With r2SCAN-L, we obtain for CdAuLaGe$_2$ (space group No. 119) an electronic density of states near the Fermi level (within about 0.2 eV) of 0.486 states/eV per atom.

With DFT (PBEsol), we obtain for La2Pt2Al (space group Immm) an electronic density of states near the Fermi level (within about 0.2 eV) of 0.726 states/eV per atom, an isotropic shear modulus μ (Hill approximation) of 31.50 GPa, a Young's modulus (Voigt–Reuss–Hill average) of 85.91 GPa, a Hill-averaged Poisson ratio of 0.363, a polycrystalline longitudinal elastic wave velocity v$_l$ of 3.769 km/s and a polycrystalline transverse sound velocity of 1.745 km/s.